Computed values

Formula & Symmetry & observed & Method & Result \\
\hline
Sr3Au4In7 & C2/m & - & r²SCAN & Sr 4d partial density of states at the Fermi level per eV per Sr atom 0.48; Au 5d partial density of states at the Fermi level per eV per Au atom 0.073; In 5s partial density of states at the Fermi level per eV per In atom 0.068; In 5p partial density of states at the Fermi level per eV per In atom 0.42 \\
double perovskite Ba2LuSbO6 & - & - & r²SCAN & effective mass of electrons 0.38 m_e \\
BiFeCr2O8 & C2/m & - & r2SCAN+U & volume 10.8 Å³/atom \\
pyrochlore Nd2Pt2O7 & - & - & r²SCAN & avg. Bader charge (Nd) 2.23 e; avg. Bader charge (Pt) 1.62 e; avg. Bader charge (O) -1.10 e \\
Ag5SbS6 & C2/m & - & r²SCAN & reflectance at a wavelength of 450 nm 22 %; reflectance at a wavelength of 550 nm 20 %; reflectance at a wavelength of 633 nm 27 %; reflectance at a wavelength of 650 nm 32 % \\
CaMg30ZnO32 & P4/mmm & - & r²SCAN & avg. Bader charge (Ca) 1.47 e; avg. Bader charge (Mg) 1.74 e; avg. Bader charge (Zn) 1.30 e; avg. Bader charge (O) -1.72 e \\
C8H4Cl12CuN6 & P-1 & - & HSE & largest magnitude of the magnetisation integrated over one Cu-centred atomic sphere 0.70 μB \\
SrFeAl9 & P63/mmc & - & r²SCAN & 11 component of the elastic stiffness tensor in Voigt notation 96.1 GPa; 12 component of the elastic stiffness tensor in Voigt notation 54.7 GPa; 13 component of the elastic stiffness tensor in Voigt notation 61.5 GPa; 33 component of the elastic stiffness tensor in Voigt notation 166 GPa; 44 component of the elastic stiffness tensor in Voigt notation 64.4 GPa \\
Ca3Au14Bi & P3m1 & - & r²SCAN & volume 20.3 Å³/atom \\
Bi4O4ICl3 & P4mm & - & r2SCAN+rVV10 & Vzz(I) 3.94 ×10²¹ V/m²; EFG asymmetry (I) 0.00; abs(CQ) for I 65.5 MHz; highest I NQR frequency 19.6 MHz \\
MgMn4S8 & F-43m & - & r²SCAN & volume-normalized absorption cross section of a small nanosphere in water (400–700 nm) 17 μm²/μm³; volume-normalized absorption cross section of a small nanosphere in water (700–1350 nm) 9.2 μm²/μm³ \\
Hf2ZrIr9 & P4/mmm & - & r²SCAN & 11 component of the elastic stiffness tensor in Voigt notation 445 GPa; 12 component of the elastic stiffness tensor in Voigt notation 223 GPa; 13 component of the elastic stiffness tensor in Voigt notation 224 GPa; 33 component of the elastic stiffness tensor in Voigt notation 443 GPa; 44 component of the elastic stiffness tensor in Voigt notation 220 GPa; 66 component of the elastic stiffness tensor in Voigt notation 220 GPa \\
MgIn2Bi2 & Cm & - & r2SCAN+rVV10 & 46 component of the elastic stiffness tensor in Voigt notation -0.2 GPa \\
La2Au3Al4Sn & P-4m2 & - & r²SCAN & bulk modulus B 96 GPa \\
RbBi(SeO4)2 & P-3 & - & r²SCAN & mn* parallel to the (001) plane 0.59 m_e; electron m* (∥ c) 0.95 m_e \\
Na3Ag3NiF8 & R-3m & - & r2SCAN+U shifted to the HSE06 gap & direct absorption onset at α = 1 μm⁻¹ 4.46 eV; theoretical E_onset − Eg 0.76 eV; direct absorption onset at α = 10 μm⁻¹ 6.32 eV; optical absorption coefficient for vertical transitions at a wavelength of 589 nm 0.00 per μm; ideal solar cell efficiency for a 0.5 μm thick absorber with direct absorption only 0.0 % \\
AcScIrO6 & P312 & - & HSE & theoretical minimum direct band gap 2.21 eV \\
Ta3Fe8In & P3m1 & - & r²SCAN & formation energy from the elements -0.04 eV/atom \\
RbLiBaF4 & Cmcm & - & r²SCAN & energy above hull (E_hull) 22 meV per atom; atomization energy per atom 4.63 eV/atom; D_calc 4.62 g/cc \\
orthorhombic ZnSiN2 & - & ZnSiN2 (Pna21): refractive index 2.179 (film, at 676.4 nm, in the basal plane, TE min guided mode, assumed to be n_x), refractive index 2.205 (film, at 676.4 nm, along c, TE max guided mode, assumed to be n_z) & r2SCAN shifted to the HSE06 gap & refractive index na at 589 nm 2.12; refractive index n along [010] at λ = 589 nm 2.14; refractive index n in the crystallographic c direction at λ = 589 nm 2.15 \\
LaPdCd2 & Cmcm & - & r²SCAN & La 5d partial density of states at the Fermi level per eV per La atom 0.78; La 4f partial density of states at the Fermi level per eV per La atom 0.088; Pd 4d partial density of states at the Fermi level per eV per Pd atom 0.11; Cd 4d partial density of states at the Fermi level per eV per Cd atom 0.007 \\
KSnBi & P6_3mc & - & r2SCAN+rVV10 & m* of holes parallel to the (001) plane 0.41 m_e; m*h,∥c 0.11 m_e \\
TaWSe4 & P-6m2 & - & r2SCAN+rVV10 & avg. Bader charge (Ta) 1.61 e; avg. Bader charge (W) 1.20 e; avg. Bader charge (Se) -0.70 e \\
Na4BaSi2Se6 & C2 & - & r2SCAN+rVV10 & pressure derivative of the band gap -47.2 meV/GPa; theoretical volume deformation potential of the band gap aV 1.30 eV; theoretical aV (lowest direct gap) 1.13 eV; modulus of hydrostatic compression 27.6 GPa \\